| Crystal | Space group | System | Method | Hole mass (harmonic mean over directions) [m_e] | Energy relative to the unstrained cell [meV/atom] | Uniaxial stress, positive in tension [GPa] |
|---|---|---|---|---|---|---|
| MgZn2O3 | Imm2 | +2% uniaxial strain along [010] | GGA-PBE | 0.675 | 1.637 | 2.190 |
| ordered GeS0.5Se0.5 | No. 11 | -1.6% uniaxial strain along [100] | rev-vdW-DF2 | 0.553 | 0.469 | -0.360 |